Simulation summary

Formula, Space group, Theory, Theoretical band gap [eV]
BaAuSn, "Imm2, #44", r2SCAN+SOC, 0.00